Compound & Space group & System & Functional & d(Mg–P) for the 4 closest P atoms [Å] & Spring constant along the Mg–P axis for each of the 4 nearest P atoms [eV/Å²] & d(Mg–Al) for the 6 closest Al atoms [Å] & Spring constant along the Mg–Al axis for each of the 6 nearest Al atoms [eV/Å²] \\
\hline
zinc-blende AlP & F-43m & interstitial Mg, charge +2 & HSE06 hybrid DFT & 2.42 & 5.4 & 2.87 & 2.4 \\